bare (110) face of NiAl, surface Ni atom (bonded to H, 6 Al and 4 Ni, and to B of the adsorbate; 0.1 Å below the adsorbate-free surface's top heavy atom) beside reacted B2H6 (split into B2H5 (on Al and Ni) and H (on Ni)), coverage 1.08 × 10¹⁴ cm⁻² by r2SCAN on r2SCAN+rVV10 geometries (remark: other products may be lower) → Bader charge of Ni (ground state) -1.34 e, Bader charge of Ni (with the core hole, counting its charge) -0.60 e
bare NiSi(010), in the setting Pnma, whose b is the shortest axis, surface Ni atom (bonded to 4 Si, and to Cl of the adsorbate; 0.2 Å above the adsorbate-free surface's top heavy atom) beside reacted SiHCl3 (split into Cl2HSi (on Ni and Si) and Cl (on Si)), coverage 0.89 per nm² by r2SCAN on r2SCAN+rVV10 geometries (remark: the thin slab distorts; the surface is metastable, as it has a lower form; other products may be lower) → Bader charge of Ni (ground state) -0.38 e, Bader charge of Ni (with the core hole, counting its charge) 0.00 e